* In4 N3 P1 in P3m1, neutral vacant P site (Va_P), 32-atom cell: r²SCAN+SOC average DOS within approximately ±0.4 eV of the Fermi level 0.102 states/eV per atom
* Mo3 S5 Se3 V1 in P3m1: r²SCAN+D3(BJ) average DOS within approximately ±0.4 eV of the Fermi level 0.103 states/eV per atom, spin polarization near E_F -45.93 %, maximum local spin moment 0.954 Bohr magnetons
* PtSTe in Pm, Cl substituting for S (site 3 of 4), 1 in 16: HSE06+D3(BJ) (remark: doubtful: it relaxed to a cell whose proportions differ from the given one's by over 8%) average DOS within approximately ±0.4 eV of the Fermi level 0.249 states/eV per atom
* Au6 Hg1 In1 Mg4 in P2/m: GAM average DOS within approximately ±0.4 eV of the Fermi level 0.269 states/eV per atom
* Ta4Mo2C5 in C2: DFT (LDA) average DOS within approximately ±0.4 eV of the Fermi level 0.395 states/eV per atom
* RhPtGe2 in Pmn21, Ag substituting for Rh, 1 in 8: DFT-PBEsol average DOS within approximately ±0.4 eV of the Fermi level 0.266 states/eV per atom
* Au1 Ba1 Ga1 Zn2 in I4mm: r²SCAN+D4 average DOS within approximately ±0.4 eV of the Fermi level 0.450 states/eV per atom
* Hf5 Ir3 in P6_3/mcm, substitutional Zr on the Hf site (Zr_Hf) (8-fold site), 1 in 20: DFT (r2SCAN) average DOS within approximately ±0.4 eV of the Fermi level 0.821 states/eV per atom